First-principles data

crystal; symmetry; case; theory; remark; substitution energy E_sub [eV]
Ti3AgS6; P-31c; Se substituting for S, 1 in 24; r2SCAN; -; 0.39
TaWS4; Pmmn; Nb substituting for Ta, 1 in 4; SevenNet-l3i5 (machine-learned potential); doubtful: it includes the strain energy of another functional's geometry; 0.05
perovskite YGaO₃; Pnma, No. 62; Cd substitutional on Ga, substituted fraction x = 1/8; r2SCAN; -; 4.56
TaSn₄Se₁₀; P3̄m1, No. 164; Cl substitutional on Se (site 2 of 5), substituted fraction x = 1/30; r²SCAN+D3(BJ); -; -0.63
Sr2Au3Ga; Pmm2; Zn substituting for Ga, 1 in 4; PBEsol; -; 0.31
Y₃ZrO; R3̄m, No. 166; Hf substitutional on Zr, substituted fraction x = 1/7; r²SCAN+D3(BJ)-ATM; doubtful: it includes the strain energy of another functional's geometry; 0.19
Nb₃Se₄; P6₃/m, No. 176; Br substitutional on Se (6-fold site), substituted fraction x = 1/24; PBEsol; -; 1.02
TiSnS₂Se₂; P3m1, No. 156; Sb substitutional on Se (site 3 of 4), substituted fraction x = 1/16; PET-OMat-S+D3(BJ) (machine-learned potential); -; 1.16
BaSb₂B₂O₇; R32, No. 155; Zn substitutional on B, substituted fraction x = 1/6; PBEsol; -; 4.23
In₆GaAs₆Sb; Cm, No. 8; Si substitutional on As (site 2 of 6), substituted fraction x = 1/18; r2SCAN; doubtful; 1.59
Te₄O₉; R3̄, No. 148; Au substitutional on Te (6-fold site), substituted fraction x = 1/8; MS2; doubtful: it includes the strain energy of another functional's geometry; 6.07
NaInGe; F4̄3m, No. 216; Hg substitutional on Na, substituted fraction x = 1/8; PBEsol; -; 1.02
YTl₂InBr₆; R3, No. 146; Pb substitutional on In, substituted fraction x = 1/4; r2SCAN; -; 0.78
Cu₂NiAsS₄; I4̄2m, No. 121; Co substitutional on Ni, substituted fraction x = 1/4; r2SCAN; doubtful; -0.35
ordered Sn₀.₂₅Si₀.₂₅Ge₀.₅; P4̄m2, No. 115; Ga substitutional on Si (site 1 of 2), substituted fraction x = 1/8; LDA; -; 0.05
NbMnRh₆; P4/mmm, No. 123; W substitutional on Nb, substituted fraction x = 1/4; PET-OMat-S (machine-learned potential); -; 0.64
Ba₂Cd₂As₃; C2/m, No. 12; Cu substitutional on Cd (site 2 of 2), substituted fraction x = 1/12; PBEsol; -; 0.75
Hf₂MnIr; Fm3̄m, No. 225; Cu substitutional on Ir, substituted fraction x = 1/8; r2SCAN; doubtful: it includes the strain energy of another functional's geometry; 2.40
TiSn₃S₄Te₄; Cm, No. 8; I substitutional on Te (site 1 of 3), substituted fraction x = 1/8; PBEsol; -; -0.85
Mg₂Mo₃O₈; P6₃mc, No. 186; Na substitutional on Mg (6-fold site), substituted fraction x = 1/4; PBEsol; doubtful: this method may have relaxed the cell to another structure than the given one; 2.23
1T-HfTe2; P-3m1; Sb substituting for Te, 1 in 18; r²SCAN+D3(BJ); -; 1.49
corundum-type Ti₂O₃; -; Cu substitutional on Ti, substituted fraction x = 1/16; PBEsol; -; 3.73
Hf5Si3; P63/mcm; Fe substituting for Si, 1 in 12; HSE06; doubtful: it includes the strain energy of another functional's geometry; 2.60
InGa₆As₆Sb; Cm, No. 8; Cd substitutional on Ga (site 5 of 6), substituted fraction x = 1/18; SevenNet-l3i5 (machine-learned potential); -; 0.43